Simulation summary

Compound; Symmetry; System; Method; Remark; Result
PtAgCu2; R-3m; (11-20) surface, 4.1 Å slab; DFT-PBEsol; -; surface energy 1.82 J/m2
MgCo3Al2; -; (110) slab, ~8 Å thick, outermost Al replaced by In; DFT (r2SCAN); -; "density of states within about 0.2 eV of the Fermi level 0.516 states/eV per atom; spin polarisation near the Fermi level -21.95 %; largest spin moment on one atom 1.730 μB"
Co2Ni3; I4/mmm; -; EAM (force field); -; lowest optical phonon at the zone centre (negative if imaginary) 114.7 cm⁻¹
Hg2Zn3Te5; Cm; (010) surface, 4.4 Å slab; HSEsol; -; ionization energy 5.77 eV
Ag2CuSnTe4; I-42m; -; hybrid DFT (HSE06); -; calculated band gap 0.00 eV
ScRhAu2; I4/mmm; -; r²SCAN+SOC; -; calculated band gap 0.00 eV
RhInBi; F-43m; -; MS-PBEl; -; density of states within about 0.4 eV of the Fermi level 0.437 states/eV per atom
WMo14Al; P4/mmm; neutral vacancy on the molybdenum sublattice (V_Mo) (site 3 of 5), 32-atom supercell, referenced to the pure elements; PET-OMat-S (machine-learned potential); -; defect formation energy 3.44 eV
Pd7Sn8; P2/m; -; DFT-PBEsol; -; density of states within about 0.4 eV of the Fermi level 0.372 states/eV per atom
Ba2SnGeO6; P2_1; -; DFT (r2SCAN); -; mean electron mass 0.45 m_e
Pt2Cu3; P4_2/m; neutral vacancy on the copper sublattice (V_Cu) (next to 6 Cu and 6 Pt), supercell size: 40 atoms, chemical potential limit: Cu-rich; hybrid DFT (HSE06); doubtful: it includes the strain energy of another functional's geometry; defect formation energy 1.60 eV
L12 Pt3In; Pm-3m; substitutional antimony impurity at the platinum site (Sb_Pt), 1 of 24 replaced; SevenNet-l3i5 (machine-learned potential); -; substitution energy 0.72 eV
Mn2Ni5Ge; Pbam; Co substituting for Ni (site 3 of 3), 1 in 20; DFT-PBEsol; -; "density of states within about 0.4 eV of the Fermi level 0.617 states/eV per atom; spin polarisation near the Fermi level -4.84 %; net spin moment of the cell 38.26 μB; largest spin moment on one atom 3.309 μB"
L21 Co2FeAl; -; substitutional iridium impurity at the cobalt site (Ir_Co), 1 of 16 replaced; DFT (r2SCAN); -; substitution energy -0.56 eV
CoNi2Cu3Al6; Cmmm; -; HSE12s; -; "density of states within about 0.4 eV of the Fermi level 0.183 states/eV per atom; spin polarisation near the Fermi level -17.91 %; largest spin moment on one atom 1.635 μB"
Sr2Pd4CuSi3; P-4m2; substitutional antimony impurity at the silicon site (Sb_Si) (4-fold site), 1 of 12 replaced; MS0; -; density of states within about 0.4 eV of the Fermi level 0.479 states/eV per atom